Relaxed structures from a DFT study of the gas-phase addition WOCl4 + H2S → W(OH)(SH)Cl4

They can include metastable forms and fragments. Learned potentials proposed many of the starting structures.

A free molecule (4 Cl, 2 H, 1 O, 1 S and 1 W atoms, singlet), relaxed in ωB97X-D3(BJ):
9
pbc="F F F"
W 0.115 -0.061 0.261
Cl 0.49 0.895 2.301
Cl -1.95 0.896 0.226
Cl 2.345 -0.44 0.01
Cl -0.354 -1.963 1.578
O -0.351 -1.256 -1.078
H -0.642 -2.162 -0.903
S 0.755 1.72 -1.122
H -0.408 2.371 -1.275
